Calculated properties

FeSbSe(010) (#14), film thickness 12.1 Å by HISS -> ionization potential (IP) 4.99 eV
BaCu2Se2(11-20) (#164), film thickness 4.2 Å by MS-B86bl -> ionization potential (IP) 3.14 eV
Bi2SSe2(010) (#62), film thickness 8.1 Å by r2SCAN+D3(BJ)-ATM -> ionization potential (IP) 5.80 eV
Mg2Cd2S3Se (Cm), (010) surface, 10.3 Å film by HSE06 -> ionization potential (IP) 6.64 eV